{"compound": "Mn substituting for B in free-standing single-layer h-BN", "method": "rev-vdW-DF2", "remark": "such values missed their lab check", "transition level above valence band (+1/0) [eV]": 0.60, "transition level relative to the vacuum level (+1/0) [eV]": -5.38, "transition level above valence band (0/-1) [eV]": 3.12, "transition level relative to the vacuum level (0/-1) [eV]": -2.86}
{"compound": "fluorinated monoclinic HfO₂(-111) with a surface F density of 18.3 × 10¹⁴ cm⁻²", "system": "F atom (bonded to W; F-W 1.82 Å) of intact adsorbed WF6, coverage 0.76 × 10¹⁴ cm⁻²", "method": "r2SCAN ΔSCF on r2SCAN+rVV10 geometries", "remark": "not checked against measurements; the surface is metastable, as it has a lower form; a bond of the surface opens", "initial-state part of the F 1s shift (relative to F bonded to W in gaseous WF6) [eV]": 1.42}
{"compound": "diamond cubic Si", "space_group": "Fd-3m", "system": "Ge on Si's site next to interstitial Si, net spin 1 μB at charge +1 and 0 μB at charge 0, in a metastable form at charge 0", "method": "HISS", "remark": "one charge is never the lowest (negative U); it has rearranged away from the named sites; the carrier changes its orbital on the way; one vibration describes it poorly; from an extrapolated curve; such barriers missed their lab check, and real ones can be far lower", "classical capture barrier from the configuration-coordinate curves (hole capture at charge 0) [eV]": 0.12}
{"compound": "amorphous In-Ga-Zn oxide (In:Ga:Zn = 2:1:1)", "system": "O atom (bonded to 1 In and 2 Ga; 3.41 Å from the defect) at interstitial H (charge -1; as a hydroxyl; nearest metals In at 2.4 Å, Ga at 2.5 Å, In at 2.8 Å, In at 2.8 Å and In at 3.2 Å)", "method": "r²SCAN", "remark": "not checked against measurements; a learned potential made the glass; it may ionize in a larger cell; metals trap two of the electrons, and in HSE06 such forms are almost never as stable as charge +1; includes a lasting rearrangement of the glass; without the cell's charged background, about 0.2 eV higher per unit of positive charge; with the core hole its sign may differ", "initial-state O 1s binding-energy shift (relative to its element's mean in the defect-free film) [eV]": -0.33, "initial-state O 1s binding-energy shift (relative to the same atom without the defect) [eV]": -0.01}
{"compound": "amorphous In-Ga oxide (In:Ga = 1:1)", "system": "Ga atom (neighbours O at 1.86, 1.88, 1.89, 1.97 and 1.98 Å; nearest metal Ga at 2.88 Å; 3.97 Å from the defect) at an O vacancy (charge +2; the missing O was bonded to 2 In and 1 Ga; nearest metals In at 2.1 Å, In at 2.7 Å, Ga at 3.0 Å, Ga at 3.0 Å and Ga at 3.2 Å)", "method": "HSE06 ΔSCF on r2SCAN geometries", "remark": "not checked against measurements; a learned potential made the glass; includes a lasting rearrangement of the glass; without the cell's charged background, about 0.2 eV higher per unit of positive charge", "core-level Ga 2p binding-energy shift (relative to its element's mean in the defect-free film) [eV]": -0.41}
{"compound": "HfF₄(100)", "system": "ligand transfer F* + HBr → Br* + HF, which hands Br to a top Hf atom (originally bonded to 6 F), surface unit cell of 1.52 nm²", "method": "transition-state theory on rev-vdW-DF2//r2SCAN+rVV10", "remark": "r2SCAN+rVV10 missed its lab check on barriers; a lower path may exist; the products lie above the transition state", "log10 of the rate of crossing the barrier in s⁻¹ (from the gas at 1 Torr, per free site, 150 °C)": 1.6, "log10 of the rate of crossing the barrier in s⁻¹ (from the gas at 1 Torr, per free site, 250 °C)": 1.7, "log10 of the rate of crossing the barrier in s⁻¹ (from the gas at 1 Torr, per free site, 350 °C)": 1.8, "log10 of the rate constant of crossing the barrier in s⁻¹ (from the adsorbed state, 150 °C)": 6.9, "log10 of the rate constant of crossing the barrier in s⁻¹ (from the adsorbed state, 250 °C)": 8.0, "log10 of the rate constant of crossing the barrier in s⁻¹ (from the adsorbed state, 350 °C)": 8.7}
{"compound": "a single Ta adatom on Cu(110) under 3% of biaxial compression", "method": "transition-state theory on RPBE with r2SCAN+rVV10's prefactor", "remark": "not checked against measurements; the adatom is metastable, as it's lower once it enters or rearranges the surface; the adatom is partly embedded, or the surface buckles under it; the prefactor is assumed, and may be tenfold off", "rate per path of hopping in the easiest direction (25 °C) [s⁻¹]": 670000, "rate per path of hopping in the easiest direction (100 °C) [s⁻¹]": 1.6e+07, "rate per path of hopping in the easiest direction (250 °C) [s⁻¹]": 6.2e+08, "rate per path of hopping in the easiest direction (400 °C) [s⁻¹]": 4.7e+09}
{"compound": "hydroxylated α-cristobalite SiO₂(101) (single silanols, 4.9 OH/nm²)", "system": "reaction O-SnI3* + H2O → O-SnI2(OH)* + HI (co-reactant's ligand exchange; following O-H* + SnI4 → O-SnI3* + HI; the grafted Sn is bonded to one O of the surface), 1.63 nm² surface cell", "method": "transition-state theory on HSE06-D3(BJ)//r2SCAN+rVV10 with a ωB97M-V cluster correction", "remark": "r2SCAN+rVV10 missed its lab check on barriers; the products lie above the transition state; the saddle may be that of another motion", "log10 of the rate of crossing the barrier in s⁻¹ (from the gas at 1 Torr, per free site, 100 °C)": -5.3, "log10 of the rate of crossing the barrier in s⁻¹ (from the gas at 1 Torr, per free site, 200 °C)": -4.2, "log10 of the rate of crossing the barrier in s⁻¹ (from the gas at 1 Torr, per free site, 300 °C)": -3.4, "log10 of the rate of crossing the barrier in s⁻¹ (from the gas at 1 Torr, per free site, 400 °C)": -2.8, "log10 of the rate constant of crossing the barrier in s⁻¹ (from the adsorbed state, 100 °C)": -3.6, "log10 of the rate constant of crossing the barrier in s⁻¹ (from the adsorbed state, 200 °C)": -0.4}
{"compound": "rhombohedral BaTiO3", "space_group": "R3m", "system": "P on O's site", "method": "HSE06", "distance from the P atom to its nearest neighbour, O (charge +7) [Å]": 1.52, "displacement of the P atom from the lattice site (charge +7) [Å]": 1.07, "distance from the P atom to its nearest neighbour, O (charge +5) [Å]": 1.54, "displacement of the P atom from the lattice site (charge +5) [Å]": 1.52, "distance from the P atom to its nearest neighbour, O (charge +3) [Å]": 1.63, "displacement of the P atom from the lattice site (charge +3) [Å]": 1.19}
{"compound": "4H-SiC", "space_group": "P6₃mc", "system": "Re dopant on a Si site (ReSi), 4H polytype, charge +2, spin 1/2, on the quasi-cubic site of Si, about C1 symmetry, nucleus: C with 3 Si at 1.92 to 1.96 Å and 1 Re at 1.95 Å, 1.95 Å from the atom with the most spin", "method": "HSE06", "principal ¹³C hyperfine value (smallest in size) [MHz]": -8.42, "principal ¹³C hyperfine value (middle in size) [MHz]": -17.2, "principal ¹³C hyperfine value (largest in size) [MHz]": -21.3, "core-polarization part of the isotropic ¹³C hyperfine coupling [MHz]": -0.04}
{"compound": "Pca2₁ ZrO₂ with Si on 3.12% and Sn on 3.12% of the cation sites", "system": "stress-free, Zr₃₀SiSnO₆₄ SQS supercell, one configuration", "method": "PBEsol", "remark": "not checked against measurements", "lattice constant a [Å]": 5.275, "lattice constant b [Å]": 5.035, "lattice constant c [Å]": 5.059}
{"compound": "Al(CH₃)₂ adspecies on the Al termination of Ni₂Al₃(10-11)", "method": "RPBE//rev-vdW-DF2", "remark": "the same calculation in rev-vdW-DF2 missed its lab check", "formation energy (against Al(s), CH4(g) and H2(g)) [eV]": 0.97}
{"compound": "a-Ga-Zn-O (cation ratio Ga:Zn = 1:1)", "system": "Zn atom (with a share of the trapped electrons; neighbours O at 1.95, 2.07 and 2.10 Å; nearest metal Ga at 2.43 Å; 1.54 Å from the defect) at an O vacancy (charge 0; the missing O was bonded to 1 Ga and 2 Zn; nearest metals Ga at 1.4 Å, Zn at 1.5 Å, Zn at 1.8 Å, Ga at 3.3 Å and Ga at 3.4 Å)", "method": "HSE06 on r2SCAN geometries", "remark": "such values missed their lab check; a learned potential made the glass", "quadrupole coupling C_Q of ⁶⁷Zn [MHz]": -25.7, "field-gradient asymmetry η": 0.53}
{"compound": "a-Ga-Zn-O (cation ratio Ga:Zn = 1:2)", "system": "Zn atom (bonded to 4 O; 3.26 Å from the defect) at interstitial H (charge -1; as H on metal; nearest metals Zn at 1.7 Å, Zn at 1.8 Å, Zn at 1.9 Å, Zn at 2.6 Å and Zn at 3.3 Å)", "method": "LAK on r2SCAN geometries", "remark": "such values missed their lab check; a learned potential made the glass; usually not the lowest form at this charge", "quadrupole coupling C_Q of ⁶⁷Zn [MHz]": 20.9}
{"compound": "aqueous cleavage of the Ge-Ge bond of Ge(OH)2-Ge on an edge of a ten-atom cage cut from germanium and capped with H, as on a (100) face (a cluster model of germanium) by water", "system": "direct mechanism in pure water, no adduct, 3 extra explicit H2O", "method": "ωB97M-V/SMD//B3LYP-D4", "remark": "this method missed its lab check", "electronic energy of the reactant complex relative to the separated reactants [kJ/mol]": -46.4, "electronic energy of the intermediate relative to the separated reactants (with the bond broken and a new group on the center) [kJ/mol]": 73.0, "electronic energy of the second transition state relative to the separated reactants (H transfer) [kJ/mol]": 82.9, "electronic energy of the product complex relative to the separated reactants [kJ/mol]": -20.8}
{"compound": "diffusive transport of gallium along the Rh(111)/TiN(111) coincidence interface (TiN terminated by Ti)", "system": "16:13 coincidence cell, rotation angle 13.9°, TiN strained by -0.4% and -0.4%", "method": "r²SCAN", "remark": "this method missed its lab check; an idealized interface; metastable, as the host can rebuild around the defect", "energy of the pair of substitutional Ga and a vacancy on Rh sites above the most stable state of Ga there [eV]": 1.36}
{"compound": "one Ca atom on free-standing monolayer 1H-MoSe2 with a vacancy of one Mo and all its six Se neighbours", "system": "where it lands, in a periodic sheet of 74 atoms", "method": "r2SCAN+rVV10", "highest filled level relative to the vacuum (on the atom's side) [eV]": -5.30, "lowest empty level relative to the vacuum (on the atom's side) [eV]": -5.04}
{"compound": "Al(C₂H₅)₃* → Al(C₂H₅)₂* + C₂H₅* on the (110) face of CoAl, Al/Co-terminated, with 4.4 Cl nm⁻² preadsorbed", "system": "0.91 nm² surface supercell", "method": "harmonic transition-state theory on rev-vdW-DF2", "remark": "this method missed its lab check on clean surfaces' barriers; the saddle has no imaginary mode on a rigid slab; the layer rearranges into a higher form than its reference, and a lower one may exist; may be too fast, as any rise to the separated fragments isn't counted", "log10 of the reaction probability per collision from the gas (300 °C, if the layer doesn't block it)": -0.9}
{"compound": "gas-phase proton-transfer reaction MoCl₄F + HF → MoCl₃F₂ + HCl", "method": "ωB97X-D3(BJ)", "activation entropy at 298 K and 1 bar (from separated reactants, doublet path) [J/(mol K)]": -142.0, "zero-point contribution to the activation enthalpy (from separated reactants, doublet path) [kJ/mol]": -3.3}
{"compound": "a-In-Zn-O (cation ratio In:Zn = 1:3)", "system": "O atom (bonded to 1 In and 2 Zn; to 1 In and 3 Zn without the defect; 3.43 Å from the defect) at an O vacancy with one H 3.2 Å away (charge -1; as H on metal; the missing O was bonded to 4 Zn; the metals nearest to the vacant site are Zn at 1.5 Å, Zn at 1.6 Å, Zn at 2.0 Å, Zn at 2.7 Å and Zn at 3.2 Å)", "method": "HSE06 on r2SCAN geometries", "remark": "such values missed their lab check; a learned potential made the glass; it may ionize in a larger cell; metals trap two of the electrons, and in HSE06 such forms are almost never as stable as charge +1", "quadrupole coupling C_Q of ¹⁷O [MHz]": 3.84}
{"compound": "YF₃(010)", "system": "top Y atom (originally bonded to 8 F) carrying 2 Br (the surface has 2 F fewer), surface unit cell of 1.66 nm²", "method": "r2SCAN+rVV10", "Bader charge of the Y atom [e]": 2.38, "total Bader charge of the ligands [e]": -1.43, "outward displacement of the Y atom [Å]": 0.03, "length of the Y atom's shortest bond to the surface [Å]": 2.21, "number of the Y atom's remaining bonds to the surface": 7}
{"compound": "product complex of the gas-phase reaction Al(CH3CH(CH3)O)(CH3)2 + SiF(OSiH3)3 → Al(CH3CH(CH3)O)(CH3)F + Si(CH3)(OSiH3)3", "system": "singlet; second reactant: a molecular model of a fluoride; surface modeled: silica", "method": "ωB97X-D3(BJ)", "Si-C distance (bond that the reaction forms) [Å]": 1.84, "Si-C Mayer bond order (bond that the reaction forms)": 1.22}
{"compound": "F⁻-induced Si–O bond scission in the SiO₂ model cluster Si(OH)₂F-OSi(OH)₃ in water", "system": "no extra explicit H2O, [etchant] = 1 M, associative mechanism", "method": "DLPNO-CCSD(T)/CBS//B3LYP-D4 plus ωB97M-V/SMD solvation", "remark": "this method missed its lab check; with so few waters the barrier may be far off", "Gibbs energy barrier at 25 °C (largest rise from the reactants or any minimum reached first) [kJ/mol]": 66.1, "log10 of the Eyring rate per bond in s⁻¹ (25 °C, 1 mol/L of etchant)": 1.2}
{"compound": "O/H-Ge(110) (one H atop every surface Ge, 8.8 O per nm²)", "system": "removal of one surface atom as Ge(g), surface unit cell of 1.36 nm²", "method": "rev-vdW-DF2//r2SCAN+rVV10", "remark": "not checked against measurements; an upper bound", "removal energy (at the easiest site found, with any ligands taken from the surface) [eV]": 5.11}
{"compound": "the reaction Si3H8* → SiH3SiH2SiH2* + H* on Ru/Si-terminated CsCl-type RuSi(110) precovered with 12.3 O per nm²", "system": "0.97 nm² cell", "method": "harmonic transition-state theory on rev-vdW-DF2", "remark": "this method missed its lab check on clean surfaces' barriers; the surface itself rearranges; an adsorbed state may be short-lived; the layer rearranges into a lower form than its reference; the layer has a lower arrangement that the search missed; counts from the reactant's rearranged layer; the search may have missed a lower arrangement of the layer; may include a further rebuilding of the surface", "log10 of the backward rate constant in s⁻¹ (300 °C, per site at unit coverages)": 7.6}
{"compound": "coherent epitaxial film of Al₀.₂₅Ga₀.₇₅N on the (0001) surface of GaN", "system": "Ga atom (bonded to 3 N at 1.93 to 1.94 Å; 2.0 Å from the defect's centre; 4.2 Å into the GaN from the interface at the N face (000-1) of GaN) at an N vacancy (charge +1; 3.6 Å into the GaN from the interface at the N face (000-1) of GaN) in a stack", "method": "r2SCAN ΔSCF on HSE06 geometries", "remark": "atoms' shifts narrowly missed their lab check; one small model of the interface; the alloy is an ordered stand-in", "core-level Ga 2p binding-energy shift (relative to the same atom without the defect) [eV]": 0.54}
{"compound": "O in an interstitial site of the Σ3 (111)[1-10] symmetrical tilt boundary in CsCl-structured RhAl", "system": "one impurity atom per 0.61 nm²", "method": "PBEsol", "remark": "not checked against measurements", "segregation energy from an interstitial site in bulk RhAl (negative if bound) (most stable site) [eV]": -1.07}
{"compound": "LaSi2", "space_group": "I41/amd", "system": "randomly placed Si atoms on La sites, 6.2 per 100 lattice sites, or 19% of the La sites", "method": "LDA on PBEsol geometries", "remark": "many defects may have changed form on relaxing; not fully relaxed", "density of states at the Fermi level [states/(eV atom)]": 0.51}
{"compound": "Ru", "space_group": "P6₃/mmc", "system": "atomic Br adsorbate on the (0001)-oriented surface, close-packed A step with fourfold microfacet, stepped (01-19) without reconstruction (A and B steps alternate, average terrace width 10.5 Å), Br* in a terrace-center fcc hollow, 3-fold coordinated by terrace Ru, 8.1 Å of step per Br*", "method": "PBEsol", "remark": "converged only to about 0.04 eV", "change in the work function from the clean surface's [eV]": -0.09}
{"compound": "gas-phase proton-transfer reaction VCl₄ + HI → VCl₃I + HCl", "method": "transition-state theory with Eckart tunneling on CCSD(T)//ωB97X-D3(BJ)", "remark": "the same calculation in ωB97M-V missed its lab check on rates; its basis overbinds saddles with such heavy atoms, so the barrier is probably too low", "log10 of the rate constant in cm³ molecule⁻¹ s⁻¹ (100 °C, high-pressure limit)": -22.6, "log10 of the rate constant in cm³ molecule⁻¹ s⁻¹ (200 °C, high-pressure limit)": -20.5, "log10 of the rate constant in cm³ molecule⁻¹ s⁻¹ (300 °C, high-pressure limit)": -19.1, "log10 of the rate constant in cm³ molecule⁻¹ s⁻¹ (400 °C, high-pressure limit)": -18.1}
{"compound": "(Sc, W) co-doped monoclinic Hf₀.₅Zr₀.₅O₂ (P21/c) with 12.5% Sc and 6.25% W on the cation sites", "system": "stress-free, Hf₁₃Zr₁₃Sc₄W₂O₆₄ SQS supercell, one configuration", "method": "r2SCAN+rVV10", "density [g/cm³]": 7.703, "effective polar phonon frequency [cm-1]": 344}
{"compound": "rutile GeO₂", "space_group": "P4₂/mnm", "system": "Ga dopant on a Ge site complexed with an Al dopant on a Ge site (GaGe–AlGe), charge -1, spin 1/2, about Cs symmetry, nucleus: Ge with 6 O at 1.83 to 1.95 Å, 1.95 Å from the atom with the most spin", "method": "HSE06", "quadrupole coupling eQVzz/h of ⁷³Ge [MHz]": 22.9, "field-gradient asymmetry η": 0.24, "net spin on the atom (in its Voronoi cell) [electrons]": -0.008, "net s spin on the atom (in its PAW sphere) [electrons]": -0.003, "net p spin on the atom (in its PAW sphere) [electrons]": -0.007, "net d spin on the atom (in its PAW sphere) [electrons]": -0.002}